PET-OMat-S (machine-learned potential) gives Hf$_{2}$OsPdP$_{2}$ (space group P-4m2) a formation energy per atom of -0.65 eV per atom. DFT (PBEsol) predicts that Fe$_{4}$O$_{5}$ (space group Cmcm) (remark: not the ground state) has a formation energy per atom of -1.07 eV per atom. DFT (PBEsol) gives Sr2Pt4AgSb3 (space group P-4m2) a formation energy per atom of -0.70 eV per atom. DFT-LDA predicts that CTe2 (space group Pnma) has a reciprocal of the direction-averaged inverse hole effective mass of 0.596 mₑ. revTPSS predicts that cubic SrVO$_{3}$ (space group Pm-3m) (+6.75% shear deformation between [110] and [001]) (remark: doubtful: the k-mesh, or the interpolation on it, may be too coarse) has a magnetization M of 0.07 μ_B/atom. DFT (PBEsol) predicts that BaSr$_{2}$O$_{3}$ (space group C2/c) has a formation energy per atom of -2.72 eV per atom. evGW@r2SCAN predicts that In3Sc2N5 (space group C2/m) has a calculated minimum direct energy gap of 2.762 eV. DFT (r2SCAN) gives Ca$_{2}$ScAgS$_{4}$ (space group P2/m) (under uniaxial strain of +2.4% in the [100] direction) (remark: doubtful) an electron band mass of 0.61 mₑ. MACE-MPA-0 (machine-learned potential) gives MgLuCu$_{2}$ (space group Amm2) (remark: without LO-TO splitting) an ω$_{max}$(Γ) of 198 cm^-1. DFT (PBEsol) predicts that Ca$_{2}$NiAu$_{3}$Ga$_{4}$ (space group P-4m2) (+3.6% (100) biaxial strain) (remark: doubtful) has a density of electronic states g(E) within roughly 0.2 eV on either side of the Fermi level of 0.516 states/eV per atom and an E(ε) − E(0) of 14.34 meV/atom. DFT (r2SCAN) gives CrNbN$_{2}$ (space group Cm) an average volume per atom of 9.9 Å3/atom. HSE06+D3 predicts that HgB$_{2}$C$_{8}$N$_{8}$ (space group P-3m1) has a calculated band-gap energy of 6.46 eV. DFT (r2SCAN) gives In$_{4}$AlN$_{5}$ (space group Cm) an average volume per atom of 14.4 Å3/atom. r2SCAN0 gives C$_{16}$H$_{10}$HgN$_{4}$O$_{2}$ (space group P-1) a calculated band-gap energy of 3.72 eV. PET-OMat-S (machine-learned potential) predicts that Nb$_{4}$W$_{5}$ (space group C2/m) (remark: without LO-TO splitting) has an ω$_{max}$(Γ) of 245 cm^-1. DFT (r2SCAN) gives RbFeF$_{6}$ (space group R-3) (at the lattice parameters of KFeF$_{6}$) a K$_{0}$ of 37 GPa.